{"formula": "Ni₉O₁₀", "sg": "P1̄", "case": "(22̄1) slab, O-terminated, with Ni₉O₈ beneath, from the bulk band edges", "xc": "r²SCAN+U", "EA [eV]": 4.73}
{"formula": "Cr₂Cs₆O₇", "sg": "P2₁/c", "case": "(102̄) slab, CsO-terminated, with Cs beneath, from the bulk band edges", "xc": "r²SCAN+U", "remark": "The ionisation energy lies outside the usual range, so it may be wrong", "EA [eV]": -0.71}
{"formula": "MgV₂O₁₀P₂", "sg": "P2₁/c", "case": "(010) slab, terminated by a half-occupied layer of O, with V beneath, from the bulk band edges", "xc": "HSE06", "EA [eV]": 3.63}
{"formula": "Os₂Mg₄LiH₁₃", "sg": "P6₃/mmc", "case": "(0001) slab, MgH₃-terminated, with Os beneath, from the bulk band edges", "xc": "r²SCAN", "EA [eV]": 1.65}
{"formula": "GaMo4Se8", "sg": "F-43m", "case": "(111) surface, ending in Mo over 3 Se, from the bulk band edges", "xc": "HSE06", "EA [eV]": 2.82}
{"formula": "NiPbF₆", "sg": "R3̄", "case": "(101̄1) slab, terminated by a half-occupied layer of Ni, with F beneath, from the bulk band edges", "xc": "HSE06", "EA [eV]": 7.53}
{"formula": "Fe₃V₂Ge₂", "sg": "R3m", "case": "(011̄5) slab, Ge-terminated, with Fe and V beneath, from the bulk band edges", "xc": "HSE06", "EA [eV]": 3.75}
{"formula": "SbAsO4", "sg": "P21/m", "case": "(011) surface, ending in Sb over O and 2 O, from the bulk band edges", "xc": "HSE06", "EA [eV]": 1.35}